Calculated properties

When the ligand transfer F* + HCl → Cl* + HF, which hands Cl to a top Ca atom (originally bonded to 7 F) on CaF2(111) surface (1.52 nm² cell) is calculated with r2SCAN+rVV10, the equilibrium length of the newly formed Cl-Ca bond in the optimized product structure is 2.81 Å.